Relaxed structures from a DFT study of Sr on Ge's site in Ge4Se3S (P-1)

They can include metastable forms and reference structures, such as a clean host or a free molecule. Learned potentials proposed many of the starting structures, and made any amorphous part.

A periodic cell (Ge31S8Se24Sr), relaxed in r2SCAN+rVV10 with forces of up to 0.17 eV/Å left:
64
Lattice="-11.7588 0.0165 -0.0215 3.5389 -2.9523 -10.8487 -3.7098 -11.5476 0.0072" pbc="T T T"
Sr -11.431 -13.675 -9.988
Ge -5.805 -13.474 -9.478
Ge -1.066 -7.694 -9.492
Ge -6.984 -7.614 -9.514
Ge -3.401 -10.606 -9.41
Ge -9.361 -10.461 -9.427
Ge -4.538 -4.801 -9.357
Ge 1.243 -4.734 -9.426
Se -2.65 -13.786 -9.261
Se -5.93 -10.941 -9.228
Se -0.078 -10.775 -9.23
Se -3.566 -8.066 -9.217
Se -9.462 -7.94 -9.2
Se -1.243 -5.147 -9.194
Se -8.384 -13.82 -9.148
Se -7.058 -5.102 -9.089
S -8.878 -10.888 -7.046
S -2.97 -10.934 -7.048
Se -6.514 -8.011 -7.028
Se -0.663 -7.953 -6.984
S -4.093 -5.182 -7.003
S -10.029 -5.057 -7.035
Se -1.753 -2.228 -6.98
Se -7.647 -2.173 -6.922
Ge -2.908 -13.372 -6.793
Ge -6.485 -10.554 -6.755
Ge -12.328 -10.51 -6.801
Ge -3.999 -7.605 -6.728
Ge -9.922 -7.466 -6.695
Ge -1.708 -4.775 -6.703
Ge -8.861 -13.304 -6.639
Ge -7.651 -4.666 -6.561
Ge -8.919 -1.206 -4.325
Ge -10.175 -9.745 -4.187
Ge -2.03 -6.901 -4.16
Ge 0.455 -3.997 -4.2
Ge -3.174 -1.156 -4.157
Ge -4.354 -9.734 -4.145
Ge -7.9 -6.938 -4.127
Ge -5.467 -3.975 -4.122
Se -4.327 -12.292 -3.906
S -1.953 -9.339 -3.852
Se -11.272 -6.505 -3.855
Se -10.158 -12.274 -3.814
S -7.807 -9.354 -3.772
Se -5.396 -6.512 -3.802
S -8.926 -3.599 -3.826
S -3.088 -3.564 -3.798
Se -10.752 -9.345 -1.687
Se -11.857 -3.573 -1.705
Se -9.438 -0.675 -1.726
Ge -13.22 -9.67 -1.583
Se -4.856 -9.371 -1.631
Se -2.455 -6.457 -1.64
Se -8.352 -6.44 -1.627
Se -5.992 -3.583 -1.631
Se -3.551 -0.698 -1.625
Ge -0.196 -1.119 -1.502
Ge -7.383 -9.719 -1.384
Ge -8.509 -3.902 -1.429
Ge -2.624 -3.926 -1.423
Ge -10.841 -6.814 -1.336
Ge -4.942 -6.834 -1.284
Ge -6.061 -1.06 -1.299

A periodic cell (Ge31S8Se24Sr), relaxed in r2SCAN+rVV10 with forces of up to 0.13 eV/Å left:
64
Lattice="-11.7588 0.0165 -0.0215 3.5389 -2.9523 -10.8487 -3.7098 -11.5476 0.0072" pbc="T T T"
Ge -11.819 -13.35 -9.688
Ge -9.379 -10.528 -9.554
Ge -5.895 -13.424 -9.533
Ge -6.969 -7.67 -9.517
Ge -1.042 -7.65 -9.464
Ge 1.338 -4.724 -9.479
Se -0.106 -10.883 -9.353
Ge -4.504 -4.829 -9.428
Se -8.386 -13.832 -9.273
Se -2.545 -13.75 -9.252
Ge -3.447 -10.603 -9.325
Se -9.47 -7.997 -9.255
Se -1.174 -5.092 -9.263
Se -6.007 -10.891 -9.239
Se -3.555 -8.044 -9.237
Se -7.025 -5.147 -9.214
Se -7.616 -2.18 -7.152
S -8.941 -10.927 -7.142
S -4.061 -5.178 -7.064
S -9.957 -5.046 -7.119
S -3.178 -10.925 -6.981
Se -6.511 -7.998 -7.018
Se -0.626 -7.834 -6.984
Se -1.812 -2.223 -7.038
Ge -8.816 -13.334 -6.802
Ge -6.498 -10.539 -6.762
Ge -3.983 -7.599 -6.757
Ge -9.919 -7.444 -6.751
Ge -1.671 -4.78 -6.765
Ge -7.595 -4.712 -6.752
Ge -3.044 -13.286 -6.713
Sr -12.041 -10.75 -6.328
Ge -4.328 -9.804 -4.247
Ge -1.977 -6.962 -4.249
Ge -5.441 -3.978 -4.159
Ge -3.135 -1.19 -4.176
Ge -7.884 -6.892 -4.138
Ge 0.411 -3.967 -4.128
Ge -10.174 -9.623 -3.99
Ge -9.079 -1.2 -3.988
S -1.919 -9.405 -3.869
Se -4.318 -12.33 -3.845
Se -10.231 -12.224 -3.82
S -7.846 -9.315 -3.754
Se -11.24 -6.489 -3.848
Se -5.385 -6.502 -3.826
S -3.063 -3.589 -3.806
S -8.955 -3.545 -3.769
Se -4.827 -9.402 -1.72
Se -2.422 -6.498 -1.713
Se -11.866 -3.58 -1.654
Se -5.97 -3.579 -1.661
Se -3.549 -0.696 -1.667
Se -10.767 -9.311 -1.587
Se -8.326 -6.433 -1.625
Se -9.468 -0.674 -1.581
Ge -13.312 -9.66 -1.483
Ge -7.325 -9.719 -1.363
Ge -2.617 -3.978 -1.422
Ge -8.47 -3.927 -1.371
Ge -4.896 -6.887 -1.292
Ge -10.834 -6.759 -1.315
Ge -6.036 -1.071 -1.311
Ge -0.235 -1.073 -1.313

A periodic cell (Ge31S8Se24Sr, charge +2), relaxed in r2SCAN+rVV10 with forces of up to 0.20 eV/Å left:
64
Lattice="-11.7588 0.0165 -0.0215 3.5389 -2.9523 -10.8487 -3.7098 -11.5476 0.0072" pbc="T T T"
Ge -7.147 -7.641 -9.651
Ge -1.399 -7.632 -9.745
Ge -11.768 -13.451 -9.637
Ge -9.382 -10.547 -9.644
Ge -5.755 -13.413 -9.496
Ge -3.469 -10.336 -9.472
Ge -4.489 -4.758 -9.498
Se -3.944 -7.825 -9.416
Ge 1.389 -4.844 -9.377
Se -8.278 -13.754 -9.284
Se -0.048 -10.988 -9.348
Se -9.697 -8.005 -9.293
Se -7.035 -5.127 -9.297
Se -5.888 -10.902 -9.076
Se -1.141 -5.192 -9.118
Se -2.48 -13.84 -9.019
S -8.873 -10.956 -7.189
Se -1.392 -8.317 -7.163
S -2.753 -10.122 -7.107
Se -6.843 -7.935 -7.072
S -4.155 -5.043 -7.094
Se -7.496 -2.245 -7.135
S -9.785 -5.233 -7.037
Se -1.708 -2.3 -6.96
Ge -8.711 -13.369 -6.814
Ge -9.494 -7.605 -6.77
Ge -4.138 -7.463 -6.818
Ge -7.406 -4.773 -6.782
Ge -6.574 -10.451 -6.632
Ge -1.796 -4.831 -6.643
Ge 0.719 -2.123 -6.478
Sr -11.763 -10.863 -6.299
Ge -4.309 -9.74 -4.175
Ge -11.25 -3.988 -4.209
Ge -5.461 -3.978 -4.151
Ge -3.105 -1.171 -4.164
Ge -7.891 -6.907 -4.086
Ge -2.064 -6.95 -4.146
Ge -9.014 -1.194 -3.974
Se -4.263 -12.285 -3.912
Ge -10.16 -9.635 -3.916
Se -11.3 -6.505 -3.947
Se -10.167 -12.246 -3.779
S -1.895 -9.38 -3.799
Se -5.415 -6.506 -3.793
S -8.911 -3.567 -3.793
S -3.069 -3.597 -3.833
S -7.822 -9.325 -3.723
Se -11.88 -3.57 -1.771
Se -4.801 -9.425 -1.664
Se -2.452 -6.475 -1.654
Se -8.377 -6.447 -1.632
Se -5.969 -3.563 -1.643
Se -9.428 -0.687 -1.577
Se -3.485 -0.716 -1.632
Se -10.728 -9.312 -1.531
Ge -2.638 -3.933 -1.472
Ge -13.279 -9.675 -1.437
Ge -10.884 -6.758 -1.384
Ge -8.491 -3.919 -1.384
Ge -0.203 -1.064 -1.369
Ge -7.298 -9.743 -1.348
Ge -5.985 -1.052 -1.286
Ge -4.915 -6.916 -1.244

A periodic cell (Ge31S8Se24Sr), relaxed in r2SCAN+rVV10 with forces of up to 0.28 eV/Å left:
64
Lattice="-11.7588 0.0165 -0.0215 3.5389 -2.9523 -10.8487 -3.7098 -11.5476 0.0072" pbc="T T T"
Ge -5.943 -13.399 -9.579
Ge -1.115 -7.643 -9.579
Ge -11.723 -13.464 -9.503
Ge -3.476 -10.526 -9.511
Ge -6.973 -7.615 -9.55
Ge -4.586 -4.739 -9.472
Ge -9.258 -10.549 -9.449
Ge 1.354 -4.868 -9.445
Se -2.486 -13.856 -9.279
Se -0.042 -10.922 -9.28
Se -8.422 -13.752 -9.163
Se -5.978 -10.878 -9.215
Se -9.462 -8.024 -9.239
Se -3.602 -8.015 -9.23
Se -7.088 -5.104 -9.153
Se -1.174 -5.139 -9.223
S -8.871 -10.876 -7.051
S -2.98 -10.947 -7.135
Se -0.658 -8.013 -7.054
S -9.996 -5.144 -7.069
S -4.087 -5.134 -7.073
Se -1.731 -2.218 -7.062
Se -6.536 -7.96 -7.034
Se -7.63 -2.181 -6.983
Ge -2.977 -13.399 -6.874
Ge -0.57 -10.495 -6.89
Ge -8.812 -13.282 -6.651
Ge -6.48 -10.49 -6.711
Ge -9.89 -7.559 -6.727
Ge -4.023 -7.539 -6.716
Ge -1.716 -4.767 -6.729
Ge -7.623 -4.741 -6.641
Sr -12.979 -12.388 -4.482
Ge -11.296 -4.051 -4.153
Ge -10.112 -9.766 -4.142
Ge -4.357 -9.749 -4.064
Ge -2.004 -7.004 -4.131
Ge -7.929 -6.903 -4.101
Ge -5.483 -3.916 -4.111
Ge -3.181 -1.124 -4.099
Se -9.993 -12.259 -3.884
Se -5.417 -6.469 -3.857
S -8.958 -3.729 -3.869
Se -4.287 -12.272 -3.766
S -7.767 -9.326 -3.78
Se -11.278 -6.584 -3.825
S -3.097 -3.537 -3.81
S -1.959 -9.429 -3.703
Se -2.478 -6.442 -1.662
Se -10.712 -9.405 -1.623
Se -4.866 -9.326 -1.603
Se -8.339 -6.482 -1.602
Se -11.848 -3.603 -1.65
Se -6.009 -3.571 -1.637
Se -3.503 -0.69 -1.597
Ge -8.555 -3.913 -1.529
Se -9.406 -0.702 -1.476
Ge -7.376 -9.691 -1.404
Ge -4.974 -6.789 -1.366
Ge -2.607 -3.91 -1.446
Ge -6.037 -1.031 -1.392
Ge -13.224 -9.751 -1.3
Ge -10.829 -6.887 -1.31
Ge -0.125 -1.096 -1.24

A periodic cell (Ge71S18Se54Sr), relaxed in r2SCAN+rVV10:
144
Lattice="7.2487 8.5952 -10.8559 7.1351 8.7137 10.8612 10.3895 -8.62 10.8881" pbc="T T T"
S 5.498 6.401 -7.069
Ge 7.87 6.768 -6.747
Ge 7.545 4.635 -4.124
Ge 10.005 7.615 -4.125
Ge 12.33 10.418 -4.122
Se 10.068 5.06 -3.854
S 12.386 7.997 -3.794
Se 4.682 2.188 -1.656
Se 10.567 2.182 -1.643
Se 7.107 5.074 -1.63
Se 12.985 5.09 -1.619
Se 9.485 7.955 -1.628
Se 11.911 10.861 -1.62
Ge 2.157 1.869 -1.456
Ge 8.048 1.828 -1.442
Ge 13.927 1.875 -1.411
Ge 4.587 4.716 -1.359
Ge 6.964 7.601 -1.385
Ge 12.835 7.628 -1.421
Ge 11.791 13.403 -1.386
Ge 10.477 4.721 -1.348
Ge 9.412 10.483 -1.303
Ge 6.038 1.088 1.337
Ge 11.883 1.077 1.345
Ge 17.763 1.119 1.258
Ge 15.641 12.631 1.346
Ge 8.467 3.918 1.449
Ge 10.864 6.826 1.361
Ge 16.755 6.853 1.43
Ge 13.301 9.685 1.445
Se 17.688 3.612 1.535
Ge 14.366 3.872 1.548
Se 3.526 0.721 1.578
Se 9.378 0.69 1.617
Se 15.261 0.699 1.629
Se 5.926 3.616 1.644
Se 11.789 3.605 1.616
Se 14.24 6.439 1.647
Se 8.347 6.465 1.628
Se 10.767 9.365 1.639
Se 16.619 9.423 1.616
Se 13.134 12.233 1.625
Se 15.53 15.169 1.626
S 2.973 3.574 3.732
S 4.109 -2.168 3.788
S 9.992 -2.214 3.802
Se 6.426 0.739 3.844
Se 12.258 0.693 3.849
Se 18.211 0.719 3.792
S 8.896 3.565 3.808
S 7.847 9.337 3.802
S 13.74 9.327 3.808
Se 16.038 12.303 3.843
S 14.633 3.514 3.876
Se 11.269 6.485 3.858
Se 17.151 6.667 3.903
Se 10.171 12.269 3.855
Ge 6.491 -1.807 4.125
Ge 12.369 -1.836 4.14
Ge 3.09 1.145 4.053
Ge 8.954 1.143 4.114
Ge 14.766 1.154 4.125
Ge 11.309 3.923 4.108
Ge 5.38 3.969 4.125
Ge 7.9 6.906 4.115
Ge 13.808 6.894 4.11
Ge 19.626 7.011 4.129
Ge 10.234 9.714 4.125
Ge 16.131 9.72 4.112
Ge 12.7 12.689 4.115
Ge 18.551 12.716 4.116
Sr 17.507 3.736 4.566
Ge 12.051 -3.966 6.729
Ge 6.178 -3.939 6.742
Ge 8.631 -1.001 6.734
Ge 14.486 -1.012 6.748
Ge 10.96 1.791 6.735
Ge 13.468 4.72 6.671
Ge 7.57 4.78 6.72
Ge 9.896 7.585 6.717
Ge 15.829 7.562 6.674
Ge 12.362 10.548 6.719
Ge 18.254 10.56 6.732
Ge 16.786 1.72 6.933
Ge 19.384 4.845 6.93
Se 14.578 -3.555 7.021
Se 8.699 -3.544 7.025
Se 7.611 2.232 7.003
Se 13.498 2.185 7.032
S 15.888 5.103 7.022
S 9.951 5.158 7.048
Se 12.418 7.999 7.002
Se 18.331 7.998 7.037
S 11.018 -0.625 7.07
S 16.893 -0.634 7.119
Se 19.352 2.233 7.07
S 21.713 5.17 7.12
S 14.747 10.93 7.051
S 20.63 10.944 7.072
Se 9.199 -6.426 9.207
Se 11.628 -3.517 9.218
Se 13.974 -0.665 9.245
Se 8.107 -0.643 9.223
Se 10.531 2.259 9.223
Se 7.049 5.136 9.212
Se 12.942 5.11 9.178
Se 9.453 8.041 9.208
Se 15.353 7.996 9.187
Se 16.396 2.228 9.336
Se 18.804 5.14 9.332
Se 21.219 8.045 9.253
Ge 11.446 -0.986 9.447
Ge 10.41 4.801 9.416
Ge 16.255 4.798 9.416
Ge 8.018 1.889 9.51
Ge 13.855 1.86 9.549
Ge 12.849 7.639 9.495
Ge 6.949 7.679 9.501
Ge 9.127 -3.899 9.553
Ge 18.716 7.707 9.554
Ge 12.919 -4.646 12.207
Ge 15.337 -1.775 12.239
Ge 14.265 4.024 12.211
Ge 11.894 1.142 12.28
Ge 17.804 1.075 12.329
Ge 20.165 3.994 12.252
Ge 10.81 6.889 12.272
Ge 16.688 6.867 12.297
Ge 22.58 6.879 12.311
Se 12.826 -2.098 12.492
Se 15.277 0.763 12.516
Se 17.655 3.619 12.513
Se 11.757 3.683 12.476
Se 20.057 6.527 12.52
Se 14.165 6.551 12.494
Se 15.756 -2.107 14.741
S 12.36 0.826 14.653
Se 14.674 3.686 14.712
Ge 14.736 1.145 14.994
Ge 17.195 4.081 14.997
Ge 14.405 -0.979 17.607
Ge 16.871 1.946 17.583
Se 16.927 -0.607 17.88
S 19.252 2.324 17.922

A periodic cell (Ge31S8Se24Sr), relaxed in HSE06:
64
Lattice="-11.7588 0.0165 -0.0215 3.5389 -2.9523 -10.8487 -3.7098 -11.5476 0.0072" pbc="T T T"
Ge -11.813 -13.347 -9.684
Ge -9.38 -10.526 -9.555
Ge -5.899 -13.414 -9.523
Ge -6.972 -7.658 -9.517
Ge -1.043 -7.642 -9.454
Ge 1.33 -4.721 -9.476
Se -0.104 -10.882 -9.369
Ge -4.511 -4.823 -9.43
Se -8.388 -13.829 -9.268
Se -2.537 -13.748 -9.252
Ge -3.453 -10.599 -9.321
Se -9.467 -7.994 -9.252
Se -1.182 -5.084 -9.267
Se -6.013 -10.881 -9.243
Se -3.55 -8.042 -9.229
Se -7.032 -5.131 -9.222
S -8.937 -10.931 -7.157
Se -7.62 -2.178 -7.165
S -4.062 -5.175 -7.076
S -9.954 -5.048 -7.13
S -3.192 -10.94 -6.985
Se -6.519 -7.993 -7.024
Se -0.633 -7.815 -6.975
Se -1.831 -2.224 -7.038
Ge -8.826 -13.328 -6.803
Ge -6.505 -10.534 -6.77
Ge -3.993 -7.589 -6.76
Ge -9.926 -7.439 -6.757
Ge -1.68 -4.773 -6.774
Ge -7.6 -4.709 -6.763
Ge -3.058 -13.29 -6.727
Sr -12.058 -10.73 -6.356
Ge -4.321 -9.807 -4.232
Ge -1.966 -6.962 -4.233
Ge -3.124 -1.197 -4.17
Ge -7.876 -6.894 -4.136
Ge -5.435 -3.982 -4.147
Ge 0.414 -3.97 -4.125
Ge -10.158 -9.634 -3.962
Ge -9.064 -1.213 -3.976
S -1.918 -9.401 -3.855
Se -4.307 -12.331 -3.843
Se -10.22 -12.23 -3.82
Se -11.228 -6.49 -3.847
Se -5.374 -6.507 -3.828
S -8.955 -3.55 -3.76
S -3.063 -3.59 -3.794
S -7.84 -9.311 -3.746
Se -4.825 -9.41 -1.717
Se -2.426 -6.502 -1.71
Se -11.86 -3.591 -1.657
Se -5.963 -3.584 -1.657
Se -3.546 -0.702 -1.665
Se -10.767 -9.323 -1.573
Se -8.336 -6.437 -1.634
Se -9.467 -0.676 -1.577
Ge -13.306 -9.668 -1.48
Ge -7.325 -9.726 -1.366
Ge -2.611 -3.981 -1.42
Ge -8.463 -3.93 -1.372
Ge -4.9 -6.891 -1.303
Ge -10.837 -6.771 -1.323
Ge -6.033 -1.075 -1.315
Ge -0.228 -1.083 -1.325

A periodic cell (Ge31S8Se24Sr, charge +2), relaxed in HSE06:
64
Lattice="-11.7588 0.0165 -0.0215 3.5389 -2.9523 -10.8487 -3.7098 -11.5476 0.0072" pbc="T T T"
Ge -1.4 -7.631 -9.724
Ge -11.764 -13.443 -9.635
Ge -9.382 -10.546 -9.643
Ge -7.146 -7.623 -9.643
Ge -5.76 -13.406 -9.485
Ge -3.47 -10.317 -9.459
Ge -4.497 -4.757 -9.504
Se -0.044 -10.983 -9.357
Se -3.943 -7.82 -9.408
Ge 1.385 -4.836 -9.383
Se -8.281 -13.76 -9.279
Se -9.686 -7.999 -9.304
Se -7.037 -5.112 -9.298
Se -5.892 -10.892 -9.081
Se -1.147 -5.182 -9.126
Se -2.476 -13.841 -9.015
S -8.881 -10.965 -7.202
Se -1.422 -8.309 -7.157
S -2.763 -10.102 -7.102
Se -6.844 -7.922 -7.08
S -9.777 -5.231 -7.053
S -4.159 -5.048 -7.107
Se -7.5 -2.244 -7.148
Se -1.734 -2.308 -6.956
Ge -8.722 -13.367 -6.814
Ge -9.483 -7.596 -6.785
Ge -4.151 -7.45 -6.82
Ge -7.41 -4.772 -6.787
Ge -1.804 -4.834 -6.663
Ge -6.592 -10.439 -6.65
Ge 0.696 -2.131 -6.489
Sr -11.774 -10.846 -6.329
Ge -4.297 -9.748 -4.161
Ge -11.245 -3.996 -4.198
Ge -3.096 -1.177 -4.157
Ge -2.052 -6.962 -4.135
Ge -7.879 -6.911 -4.087
Ge -5.452 -3.977 -4.137
Se -4.252 -12.294 -3.912
Ge -10.137 -9.646 -3.885
Se -11.291 -6.503 -3.938
Ge -9.001 -1.209 -3.947
Se -10.156 -12.252 -3.782
S -1.891 -9.383 -3.783
Se -5.401 -6.509 -3.804
S -8.908 -3.57 -3.784
S -3.065 -3.595 -3.828
S -7.813 -9.322 -3.719
Se -11.878 -3.579 -1.776
Se -4.799 -9.431 -1.661
Se -2.458 -6.481 -1.656
Se -8.382 -6.446 -1.642
Se -5.972 -3.573 -1.638
Se -9.427 -0.689 -1.559
Se -3.486 -0.72 -1.635
Se -10.727 -9.318 -1.515
Ge -2.635 -3.941 -1.478
Ge -13.273 -9.682 -1.431
Ge -7.297 -9.747 -1.353
Ge -10.884 -6.766 -1.39
Ge -8.493 -3.92 -1.38
Ge -0.197 -1.076 -1.381
Ge -4.921 -6.92 -1.269
Ge -5.984 -1.061 -1.288

A periodic cell (Ge31S8Se24Sr), relaxed in DD-RSH-CAM:
64
Lattice="-11.7588 0.0165 -0.0215 3.5389 -2.9523 -10.8487 -3.7098 -11.5476 0.0072" pbc="T T T"
Ge -11.816 -13.346 -9.696
Ge -9.378 -10.527 -9.56
Ge -5.899 -13.416 -9.532
Ge -6.973 -7.658 -9.526
Ge -1.045 -7.644 -9.465
Ge 1.332 -4.724 -9.48
Se -0.108 -10.878 -9.369
Ge -4.507 -4.826 -9.433
Se -8.39 -13.83 -9.267
Ge -3.45 -10.6 -9.323
Se -9.471 -7.994 -9.251
Se -1.184 -5.085 -9.269
Se -2.54 -13.747 -9.25
Se -6.013 -10.879 -9.242
Se -3.555 -8.041 -9.23
Se -7.032 -5.13 -9.221
S -8.937 -10.93 -7.155
Se -7.622 -2.176 -7.168
S -4.062 -5.175 -7.071
S -9.956 -5.048 -7.126
S -3.188 -10.933 -6.981
Se -6.523 -7.99 -7.023
Se -0.639 -7.819 -6.976
Se -1.834 -2.223 -7.036
Ge -8.825 -13.327 -6.793
Ge -6.505 -10.534 -6.76
Ge -3.993 -7.588 -6.751
Ge -1.679 -4.776 -6.765
Ge -7.601 -4.709 -6.753
Ge -3.057 -13.285 -6.714
Ge -9.927 -7.439 -6.745
Sr -12.057 -10.73 -6.357
Ge -4.319 -9.808 -4.244
Ge -1.965 -6.966 -4.247
Ge -5.435 -3.982 -4.157
Ge -3.125 -1.198 -4.182
Ge -7.875 -6.894 -4.147
Ge 0.414 -3.971 -4.134
Ge -10.157 -9.629 -3.965
Ge -9.069 -1.216 -3.981
S -1.916 -9.404 -3.861
Se -4.304 -12.335 -3.843
Se -10.22 -12.23 -3.824
Se -11.225 -6.494 -3.848
Se -5.37 -6.509 -3.828
S -8.955 -3.553 -3.765
S -3.062 -3.591 -3.798
S -7.837 -9.31 -3.748
Se -4.822 -9.411 -1.717
Se -2.423 -6.504 -1.712
Se -11.858 -3.591 -1.656
Se -5.962 -3.584 -1.658
Se -3.543 -0.702 -1.667
Se -10.766 -9.323 -1.568
Se -8.333 -6.438 -1.635
Se -9.464 -0.676 -1.573
Ge -13.309 -9.664 -1.478
Ge -7.325 -9.724 -1.36
Ge -2.613 -3.98 -1.417
Ge -8.466 -3.928 -1.368
Ge -4.9 -6.89 -1.291
Ge -10.837 -6.769 -1.312
Ge -6.032 -1.073 -1.307
Ge -0.228 -1.081 -1.313

A periodic cell (Ge31S8Se24Sr, charge +2), relaxed in DD-RSH-CAM:
64
Lattice="-11.7588 0.0165 -0.0215 3.5389 -2.9523 -10.8487 -3.7098 -11.5476 0.0072" pbc="T T T"
Ge -7.146 -7.624 -9.652
Ge -1.399 -7.63 -9.741
Ge -11.767 -13.444 -9.647
Ge -9.381 -10.547 -9.649
Ge -5.758 -13.408 -9.492
Ge -3.468 -10.321 -9.465
Ge -4.494 -4.76 -9.505
Se -0.049 -10.981 -9.358
Se -3.945 -7.819 -9.412
Ge 1.388 -4.839 -9.386
Se -8.283 -13.759 -9.28
Se -9.69 -7.999 -9.303
Se -7.039 -5.111 -9.3
Se -5.892 -10.892 -9.077
Se -1.147 -5.182 -9.125
Se -2.479 -13.84 -9.015
S -8.882 -10.964 -7.2
Se -1.419 -8.311 -7.164
Se -7.505 -2.242 -7.151
S -2.76 -10.102 -7.103
Se -6.843 -7.92 -7.078
S -4.161 -5.049 -7.102
S -9.78 -5.229 -7.048
Se -1.737 -2.303 -6.955
Ge -8.723 -13.367 -6.807
Ge -9.486 -7.596 -6.77
Ge -4.147 -7.453 -6.81
Ge -7.412 -4.773 -6.779
Ge -1.806 -4.831 -6.652
Ge -6.592 -10.44 -6.636
Ge 0.698 -2.116 -6.475
Sr -11.775 -10.844 -6.332
Ge -4.297 -9.748 -4.172
Ge -11.239 -3.999 -4.208
Ge -3.097 -1.179 -4.17
Ge -2.054 -6.964 -4.147
Ge -7.879 -6.914 -4.095
Ge -5.452 -3.976 -4.148
Ge -9.004 -1.212 -3.95
Se -4.248 -12.296 -3.912
Ge -10.139 -9.64 -3.887
Se -11.291 -6.508 -3.942
Se -10.154 -12.252 -3.785
S -1.89 -9.385 -3.788
Se -5.4 -6.511 -3.801
S -8.903 -3.575 -3.785
S -3.064 -3.596 -3.833
S -7.811 -9.324 -3.722
Se -11.879 -3.58 -1.778
Se -4.795 -9.434 -1.66
Se -2.457 -6.481 -1.657
Se -8.381 -6.448 -1.643
Se -5.971 -3.572 -1.641
Se -9.424 -0.688 -1.555
Se -3.483 -0.72 -1.637
Se -10.724 -9.32 -1.507
Ge -2.639 -3.938 -1.474
Ge -13.276 -9.678 -1.428
Ge -10.887 -6.765 -1.381
Ge -8.495 -3.92 -1.372
Ge -0.196 -1.074 -1.367
Ge -7.298 -9.745 -1.347
Ge -4.92 -6.92 -1.253
Ge -5.984 -1.057 -1.28
